Computed values

According to PET-OMat-S (machine-learned potential), Sn5Al2Ti4Ge [Cm] has a bulk modulus of 87 GPa.